* In7Bi in Fm-3m: r²SCAN mean Bader charge (In) 0.04 e, mean Bader charge (Bi) -0.28 e
* LaNi4Zn in No. 65: r²SCAN mean Bader charge (La) 1.41 e, mean Bader charge (Ni) -0.35 e, mean Bader charge (Zn) 0.00 e
* AgPd(SO4)2 in P-1: r²SCAN mean Bader charge (Ag) 0.82 e, mean Bader charge (Pd) 1.47 e, mean Bader charge (S) 4.04 e, mean Bader charge (O) -1.30 e
* FrLiCdTe2 in I-4m2: r2SCAN+rVV10 mean Bader charge (Fr) 0.78 e, mean Bader charge (Li) 0.88 e, mean Bader charge (Cd) 0.50 e, mean Bader charge (Te) -1.08 e